First-principles data

| Formula | Symmetry | Case | Method | Remark | Result |
|---|---|---|---|---|---|
| tetragonal AgCd2TlS4 | I-42m, No. 121 | tellurium-on-sulfur substitution (Te_S), 1/16 substitution | HSE06 | - | computed E_LUMO − E_HOMO 1.060 eV |
| trigonal Ga2Al4P3As3 | P3m1, No. 156 | germanium-on-gallium substitution (Ge_Ga) (site 1 of 2), 1/8 substitution | HSE12s | - | computed E_LUMO − E_HOMO 0.000 eV |
| rhombohedral dirubidium oxide | R-3m, No. 166 | neutral interstitial hydrogen (H_i), 24-atom simulation cell | optB88-vdW | doubtful: the moment doesn't fit the electron count, so bands are partly filled on this k-mesh | computed E_LUMO − E_HOMO 0.000 eV |
| trigonal ZrSn2Se6 | P-3m1, No. 164 | neutral tin antisite on the zirconium site (Sn_Zr), 36-atom simulation cell | LDA | - | computed E_LUMO − E_HOMO 0.000 eV |
| Pb2CdTe3 | Immm | neutral Cd vacancy, 30-atom cell | r2SCAN | - | computed E_LUMO − E_HOMO 0.000 eV |
| orthorhombic Ga3NAs2 | C222_1, No. 20 | lead-on-gallium substitution (Pb_Ga) (next to 2 N), 1/12 substitution | TASK | - | computed E_LUMO − E_HOMO 0.000 eV |
| ordered Zr0.5Ti0.5SeTe | - | neutral missing selenium atom (v_Se) in a sheet, 36-atom simulation cell | HSE06 | - | computed E_LUMO − E_HOMO 0.000 eV |
| TiPdSi | Pnma | Zn substituting for Pd, 1 in 16 | HSE06 | - | computed E_LUMO − E_HOMO 0.000 eV |
| orthorhombic ordered InP0.75As0.25 | I2_12_12_1, No. 24 | lead-on-indium substitution (Pb_In) (next to 4 P), x_Pb = 6.25% | WC | - | computed E_LUMO − E_HOMO 0.000 eV |
| cubic barium silicide | P4_332, No. 212 | magnesium-on-silicon substitution (Mg_Si), 1/16 substitution | PBEsol | - | computed E_LUMO − E_HOMO 0.000 eV |
| cubic Nb3Al2C | P4_132, No. 213 | zinc-on-aluminum substitution (Zn_Al), x_Zn = 6.25% | HSE06 | - | computed E_LUMO − E_HOMO 0.000 eV |
| chalcopyrite cadmium germanium diarsenide | I-42d, No. 122 | chromium-on-germanium substitution (Cr_Ge), x_Cr = 25% | CAM-B3LYP | doubtful: the run may have ended in a false, metastable or unconverged electronic or spin state | computed E_LUMO − E_HOMO 0.000 eV |
| chalcopyrite copper indium ditelluride | - | cobalt-on-copper substitution (Co_Cu), 1/8 substitution | BLYP | doubtful: the moment doesn't fit the electron count, so bands are partly filled on this k-mesh | computed E_LUMO − E_HOMO 0.000 eV |
| SrAl2O4 | P63 | N substituting for O (site 2 of 4), 1 in 24 | HSE06 | - | computed E_LUMO − E_HOMO 3.097 eV; net spin magnetization integrated over the cell 1 μ_B; largest atomic spin magnetic moment 0.636 μ_B |
| pilsenite (Bi4Te3) | R-3m, No. 166 | magnesium-on-bismuth substitution (Mg_Bi) (3-fold site), 1/16 substitution | HSE06 | - | computed E_LUMO − E_HOMO 0.000 eV |
| rhombohedral ordered InAs0.375Sb0.625 | R3m, No. 160 | - | HSE06 | - | computed E_LUMO − E_HOMO 0.020 eV |